BaCu3O4 (Cmmm), +3.6% shear strain between [100] and [001] by SevenNet-l3i5 (machine-learned potential) => strain energy E_s 1.241 meV/atom, shearing stress (τ) 0.708 GPa
CdZnSn2O6 (R3), +3% biaxial strain in the (10-10) plane by DFT-PBEsol => strain energy E_s 11.95 meV/atom, average in-plane stress (tensile positive) 4.633 GPa
NiV2S4 (C2/m), shear strain of +3.38% between the [100] and [010] directions by PET-OMat-S (machine-learned potential) => strain energy E_s 2.135 meV/atom, shearing stress (τ) 1.342 GPa
Cs2BrI (P4/mmm), -0.5% biaxial strain in the (001) plane by DFT-PBE => strain energy E_s 0.215 meV/atom, average in-plane stress (tensile positive) -0.135 GPa
PbHfS3 (Pnma), ε_[010] = -0.5%, uniaxial by DFT-PBE => strain energy E_s 0.175 meV/atom, uniaxial normal stress (compression negative) -0.456 GPa
Mo3WS8 (Imm2), ε_[001] = +0.75%, uniaxial by MACE-MPA-0+D3(BJ) (machine-learned potential) => strain energy E_s 0.825 meV/atom, uniaxial normal stress (compression negative) 1.981 GPa
PbNi3SnS2 (R-3m), +1.2% (0001) biaxial strain by SevenNet-l3i5 (machine-learned potential) => strain energy E_s 1.042 meV/atom, average in-plane stress (tensile positive) 0.806 GPa
InGaPAs (Pmm2), -0.5% biaxial strain in the (100) plane by DFT-PBE => strain energy E_s 0.521 meV/atom, average in-plane stress (tensile positive) -0.656 GPa
La2Co3Cu3 (Pmmm), -2.4% biaxial strain in the (001) plane by PET-OMat-S (machine-learned potential) => strain energy E_s 7.959 meV/atom, average in-plane stress (tensile positive) -3.392 GPa
rock-salt LiCl (Fm-3m), +4.5% biaxial strain in the (110) plane, other dimensions held by DFT-r2SCAN => strain energy E_s 16.29 meV/atom, average in-plane stress (tensile positive) 3.130 GPa
MgZnSi2O6 (Cm), ε_[010] = +2%, uniaxial by DFT-PBEsol => strain energy E_s 3.599 meV/atom, uniaxial normal stress (compression negative) 5.765 GPa
InGaNAs (R3m), +1% biaxial strain in the (11-20) plane by PET-OMat-S (machine-learned potential) => strain energy E_s 0.986 meV/atom, average in-plane stress (tensile positive) 0.778 GPa